Calculated properties

Within vdW-DF-cx, Cd_Ga (site 1 of 2) in AgAuGa2Se4 in I-4, No. 82 (1 in every 10 substituted) (remark: doubtful: it includes the strain energy of another functional's geometry) is found to have a substitution energy of 0.74 eV.
Within r2SCAN meta-GGA, As substituting for S (site 2 of 3) in Mg2Pb4S3Se3 in P1 (1 in 6) is found to have a substitution energy of 1.84 eV.